Computed values

- TiSnSSe3, neutral vacant S site (VS) (3-fold site) in a sheet, periodic cell with 36 atoms: r2SCAN z_max − z_min of the atomic positions 3.328 angstrom, largest host-atom relaxation distance 0.506 angstrom
- Mg3LaRh8 (Cm), neutral Rh vacancy (site 2 of 4), 36-atom cell: SG4 D(E) averaged from about 0.4 eV below to about 0.4 eV above E_F 0.952 states/eV per atom
- SrSiV2O8 (P-3, trigonal), (10-10) slab, 9.2 Å thin film: HSE06 ionization potential (IP) 9.54 eV
- Pd2In (Pnma, orthorhombic): HSE12s computed band gap E_g 0.00 eV